First-principles data

Calculations on single zinc adatom on suspended monolayer MoS₂ (1H polytype) without defects (as adsorbed) with r2SCAN+rVV10 yield a Bader charge of Zn of 0.10 e, a Hirshfeld moment of Zn of 0.00 μB, a net spin moment of 0 μB and a shortest Zn-S distance of 3.22 Å.